Computed values

Re3Se3SBr (P-1) | r2SCAN+rVV10 | ΔHf: -0.54 eV/atom
NiIr₄ (Immm) | r²SCAN | volume: 13.6 Å3/atom